DFT results

At the r2SCAN level, the Ir-rich antiphase boundary on (1 1 1) with displacement vector 1/2[1 -1 1] in CsCl-type IrAl (remark: not checked against measurements) shows an antiphase domain boundary energy at the elemental aluminum chemical potential of 3.223 J/m².
At the RPBE level, the Al-rich antiphase boundary on (1 0 0) with displacement vector 1/2[1 -1 0] in L12 Al3Sc (remark: not checked against measurements) shows an antiphase domain boundary energy at the elemental aluminum chemical potential of 0.312 J/m².